Computed values

Ca3CrZr4(AsO4)8 (space group I-42m) by B3LYP => density 4.58 g/cm³, energy above competing phases 74 meV/atom
Mn1 S24 Ti7 (space group P1, #1) by HSE06 => computed band gap 0.9 eV
Sr2Ti3Ta4O18 (space group P21/c) by an optimally tuned hybrid with spin-orbit coupling => computed band gap 5.1 eV
thortveitite-type Sc2Ge2O7 (space group C2/m, #12) by r2SCAN => shear modulus 61 GPa, Young's modulus 161 GPa